Computed values

| crystal | space group | case | method | vacuum work function [eV] |
|---|---|---|---|---|
| Pt2RhSi | Cmcm | (001) surface | r²SCAN | 5.03 |
| V₂HfC₂ | R3̄m | (0001) face | r²SCAN | 4.44 |